[DFT-r2SCAN] brannerite-type CuV2O6 (010) (C2/m), terminated by half a layer of CuV2O6 over CuV2O6, from the bulk band edges: ionization potential (IP) = 7.29 eV